DFT results

DFT (r2SCAN) predicts that hexagonal Ti5CuBi3 (P6_3/mcm) has a Ti–Cu nearest-neighbor distance of 2.59 angstrom, a smallest titanium–titanium separation d_min of 2.79 angstrom and a Ti–Bi nearest-neighbor distance of 2.83 angstrom.
DFT (r2SCAN) predicts that YMgGa4 (P-6m2) has a smallest gallium–gallium separation d_min of 2.59 angstrom, a Mg–Ga nearest-neighbor distance of 2.89 angstrom and an Y–Ga nearest-neighbor distance of 3.04 angstrom.
DFT (r2SCAN) gives PbMgTeO6 (P-31c) a Te–O nearest-neighbor distance of 1.93 angstrom, a Mg–O nearest-neighbor distance of 2.05 angstrom and a Pb–O nearest-neighbor distance of 2.20 angstrom.
DFT (r2SCAN) predicts that gamma-Ni31Si12 has a Ni–Si nearest-neighbor distance of 2.22 angstrom and a smallest nickel–nickel separation d_min of 2.36 angstrom.
DFT (r2SCAN) gives Pd2AgGa8 (C2/m) a Pd–Ga nearest-neighbor distance of 2.46 angstrom, a smallest gallium–gallium separation d_min of 2.62 angstrom and an Ag–Ga nearest-neighbor distance of 2.71 angstrom.
r²SCAN+rVV10 gives triclinic C15H16N2 (P-1) a H–N nearest-neighbor distance of 1.03 angstrom, a C–H nearest-neighbor distance of 1.08 angstrom, a C–N nearest-neighbor distance of 1.29 angstrom and a smallest carbon–carbon separation d_min of 1.39 angstrom.
DFT (r2SCAN) predicts that orthorhombic Ce2YTiN5 (Cmc2_1) has a Ti–N nearest-neighbor distance of 1.88 angstrom, a Ce–N nearest-neighbor distance of 2.21 angstrom and an Y–N nearest-neighbor distance of 2.29 angstrom.
r²SCAN+rVV10 gives orthorhombic KBa2P5 (Cmc2_1) a smallest phosphorus–phosphorus separation d_min of 2.21 angstrom, a Ba–P nearest-neighbor distance of 3.22 angstrom and a K–P nearest-neighbor distance of 3.37 angstrom.
DFT (r2SCAN) predicts that monoclinic CaAg2Ge (Cm) has an Ag–Ge nearest-neighbor distance of 2.60 angstrom, a smallest germanium–germanium separation d_min of 2.65 angstrom, a smallest silver–silver separation d_min of 2.75 angstrom, a Ca–Ag nearest-neighbor distance of 2.97 angstrom and a Ca–Ge nearest-neighbor distance of 3.07 angstrom.
DFT (r2SCAN) predicts that monoclinic Na3Mg2NpO6 (C2/m) has a Mg–O nearest-neighbor distance of 2.14 angstrom, a Np–O nearest-neighbor distance of 2.14 angstrom and a Na–O nearest-neighbor distance of 2.37 angstrom.
DFT (r2SCAN) predicts that trigonal KTaTeO6 (P-31c) has a Te–O nearest-neighbor distance of 1.93 angstrom, a Ta–O nearest-neighbor distance of 2.00 angstrom and a K–O nearest-neighbor distance of 2.78 angstrom.
DFT (r2SCAN) predicts that CrRu2Ir5 (Fmm2) has a Ru–Ir nearest-neighbor distance of 2.66 angstrom and a Cr–Ir nearest-neighbor distance of 2.67 angstrom.
DFT (r2SCAN) gives Zr2MnNi9 (P4/mmm) a Mn–Ni nearest-neighbor distance of 2.51 angstrom, a smallest nickel–nickel separation d_min of 2.51 angstrom and a Zr–Ni nearest-neighbor distance of 2.60 angstrom.
r²SCAN+rVV10 gives triclinic C20H10CoN12 (P-1) a N–H nearest-neighbor distance of 1.03 angstrom, a C–H nearest-neighbor distance of 1.08 angstrom, a C–N nearest-neighbor distance of 1.16 angstrom, a smallest nitrogen–nitrogen separation d_min of 1.31 angstrom, a smallest carbon–carbon separation d_min of 1.38 angstrom and a Co–N nearest-neighbor distance of 2.05 angstrom.
DFT (r2SCAN) predicts that orthorhombic ScCu2Zn10 (Fmmm) has a smallest copper–copper separation d_min of 2.48 angstrom, a Cu–Zn nearest-neighbor distance of 2.48 angstrom, a smallest zinc–zinc separation d_min of 2.48 angstrom and a Sc–Zn nearest-neighbor distance of 3.00 angstrom.
DFT (r2SCAN) predicts that monoclinic Cr3FeRh6 (P2_1/m) has a Fe–Rh nearest-neighbor distance of 2.59 angstrom, a Cr–Rh nearest-neighbor distance of 2.61 angstrom and a smallest rhodium–rhodium separation d_min of 2.64 angstrom.